hybrid DFT (HSE06) predicts that ThGeO4 (thorium germanate) [I41/a, #88] has a calculated energy band gap of 6.08 eV. hybrid DFT (HSE06) gives Tl2PmDyS4 [P2/m] (remark: 4f levels left out) a calculated energy band gap of 2.12 eV. hybrid DFT (HSE06) predicts that ClGd3O4 [Cmcm, #63] has a calculated energy band gap of 5.44 eV. r²SCAN+rVV10 gives NaPS4Sr [P21/m, #11] a calculated energy band gap of 2.73 eV.